First-principles data

DFT-LDA gives the (10-10) surface of Nb2Co3Ge (space group P63/mmc) (12.6 Å film) a calculated band-gap energy of 0.00 eV. HSE gives a (100)-oriented surface of Zn2CdTe3 (space group Cmc21) (d_slab = 6.6 Å) a calculated band-gap energy of 2.96 eV. HISS predicts that MgMnF4 (space group C2/c) has a max. atomic spin moment ms of 4.488 μ_B. BEEF-vdW predicts that a (11-20)-oriented surface of Ag6Cu (space group R-3m) (d_slab = 7.1 Å) has an E_vac − EF of 4.35 eV. GGA-PBEsol predicts that CoNi2Cu5 (space group R3m) has a heat of formation of 0.03 eV/atom. mBJ predicts that Sn_{As} (next to 4 Al) in ordered Ga0.25Al0.75P0.25As0.75 (space group Amm2) (site fraction 1/18) has a calculated maximum bandgap in the neighbourhood of the Fermi energy of 1.402 eV and a calculated HOMO-LUMO energy gap ΔEHL of 0.000 eV. PET-MAD-S 1.6 (machine-learned potential) gives Cu_{Al} in hcp aluminium (space group P63/mmc) (site fraction 1/36) a substitution energy E_sub of -0.04 eV. optB88-vdW gives Ca6SnSiNF (space group F-43m) (remark: doubtful: it includes the strain energy of another functional's geometry) an enthalpy of mixing ΔH_mix from the Fm-3m end members Ca6Sn2NF and Ca6Si2NF of 6.649 meV atom⁻¹. LAK gives half-Heusler MgPtSn an electronic density of states near the Fermi level (within about 0.4 eV) of 0.411 states/eV per atom. r2SCAN+D3(BJ) gives Li2ReO3 (space group R-3c) an electronic density of states near the Fermi level (within about 0.4 eV) of 0.117 states/eV per atom, a spin polarization near EF of 14.46 % and a max. atomic spin moment ms of 1.786 μ_B. r²SCAN gives a (11-20)-oriented surface of MgBe2P2 (space group P-3m1) (d_slab = 10.9 Å) a surface energy of 0.93 J/m². GGA-PBEsol predicts that O_{i}⁰ in La5Ru2Sn (space group Fmmm) (supercell of 32 atoms) has a maximum displacement of a host atom from its unrelaxed position of 0.140 Å. r²SCAN gives an isolated sheet of silicon monophosphide (space group R3m) (layer number N = 1) a hole conductivity effective mass (directional harmonic mean) of 2.784 m_e. GGA-PBEsol gives a (010)-oriented surface of YScN2 (space group C2/m) (d_slab = 9.9 Å) an E_vac − E_VBM of 3.15 eV. PET-MAD-S 1.6 (machine-learned potential) gives YTaN2 (space group Pnma) a heat of formation of -1.66 eV/atom. HSE gives Bi_{Zn} in Tl2ZnSnSe4 (space group I-42m) (site fraction 1/4) a calculated maximum bandgap in the neighbourhood of the Fermi energy of 1.198 eV and a calculated HOMO-LUMO energy gap ΔEHL of 0.000 eV.